{"formula": "Rb4NiO4", "sg": "C2/m", "case": "neutral Rb vacancy (6-fold site), 36-atom cell, from the pure elements", "xc": "r2SCAN", "remark": "doubtful: it includes the strain energy of another functional's geometry", "formation enthalpy [eV]": 2.43}
{"formula": "Ti2ZrSe6", "sg": "C2/m, no. 12", "xc": "r²SCAN+D3(BJ)", "DOS within ~0.2 eV of E_F [states/eV per atom]": 0.125}